DFT results

HgZn5S6 (space group P3m1), Cl dopant on a S site (site 5 of 6), 1/24 substitution by r2SCAN+D3(BJ)-ATM (remark: doubtful: the moment doesn't fit the electron count, so bands are partly filled on this k-mesh) => calculated maximum gap around the Fermi energy 1.123 eV, calculated gap between the highest occupied and lowest unoccupied levels 0.000 eV
NiCuAl2 (space group Fm-3m) by HSE06 => density of states N(E) averaged over approximately EF ± 0.4 eV 0.184 states/eV per atom
IrZnGa (space group P-62m) by PET-OMAD-S (machine-learned potential) (remark: without LO-TO splitting) => highest Γ-point phonon frequency 246 1/cm
TiTaCo3Cu (space group R3m), Mn dopant on a Ti site, 1/4 substitution by r2SCAN => density of states N(E) averaged over approximately EF ± 0.4 eV 1.002 states/eV per atom, spin polarization near EF -17.41 %, total spin moment ms of the cell 13.97 μ_B, highest spin magnetic moment among all atomic sites 3.509 μ_B